DFT results

When Ti2As2O [Cmcm] is calculated with MACE-MPA-0 (machine-learned potential), the bulk modulus B is 37 GPa. When NbWMo2Se8 [Pmm2] is calculated with r2SCAN, the N(E) within ~0.4 eV of E_F is 0.254 states/eV per atom. When the (001) surface plane of CoCu2 [I4/mmm] (22.0 Å thin film) is calculated with PBE (remark: doubtful: it includes the strain energy of another functional's geometry), the surface energy per unit area is 1.47 J/m². When an atomically thin sheet of MoSTe [P-3m1] (3 monolayers) is calculated with LDA (remark: doubtful), the ionisation energy is 3.85 eV. When PtSSe [P2_1/m] is calculated with LDA (remark: doubtful), the N(E) within ~0.2 eV of E_F is 0.180 states/eV per atom. We ran AM05 on Mg2Zn2SSeTe2 [Pm] and found that its effective mass of electrons is 0.16 m0. We ran PBEsol on filled skutterudite LaFe4Sb12 (remark: doubtful) and found that its N(E) within ~0.4 eV of E_F is 0.372 states/eV per atom. We ran PBE+D3 on the (010) surface plane of Hg2ZnSTe2 [Imm2] (8.8 Å thin film) and found that its ionisation energy is 4.62 eV.